Simulation summary

[r2SCAN+U] orthorhombic Ba2Cl2CoO6Se2 (space group #58): rms displacement at 298 K (O, a) = 0.116 Å, rms displacement at 298 K (O, b) = 0.123 Å, rms displacement at 298 K (O, c) = 0.111 Å
[r2SCAN+U] trigonal FeIrO6Zn (space group #163): rms displacement at 298 K (O, c) = 0.085 Å, rms displacement at 298 K (O, perpendicular to c) = 0.084 Å